First-principles data

According to r2SCAN, Mg2GeSiO6 (Cc) (-2.4% uniaxial strain along [001]) has a volume of 10.3 Å³/atom.
At the vdW-DF-C09 level, CaCuCl6 (R-3, rhombohedral) (remark: doubtful: the run may have ended in a false, metastable or unconverged electronic or spin state) shows a largest spin moment on one atom of 0.001 μB.